DFT results

We ran BEEF-vdW on orthorhombic Lu₃NiGa₂InGe₂ (space group Amm2, no. 38) (remark: doubtful: it includes the strain energy of another functional's geometry) and found that its E_mix (ref. Lu₃NiGa₂Ge₃ and Lu₃NiGa₂In₃, both P-62m) is 8.429 meV per atom.